First-principles data

At the HISS level, Ba2SrAu3Zn6Ga3 (space group Fmm2) (remark: doubtful: it includes the strain energy of another functional's geometry) shows an energy of mixing from BaAuZn2Ga and SrAuZn2Ga in the I4mm structure of 0.320 meV/atom.